PBEsol on HSE06 geometries predicts that Fe on Ga's site in wurtzite GaN (space group P63mc) (charge 0, spin 5/2, about C3v symmetry, nucleus: Ga with 4 N at 1.95 to 1.96 Å, 5.18 Å from the atom with the most spin) has a quadrupole coupling eQVzz/h of ⁶⁹Ga of 1.73 MHz and a net spin on the atom (in its Voronoi cell) of 0.000 electrons.